tetragonal YNbO4 (I41/a), +1% biaxial strain in the (001) plane by PBEsol => onset of strong absorption (10 per μm) 4.224 eV, reflectance at 589 nm 16.86 %, refractive index at 589 nm 2.394, extinction coefficient at 589 nm 0.000, refractive index at 193 nm 2.569, extinction coefficient at 193 nm 0.985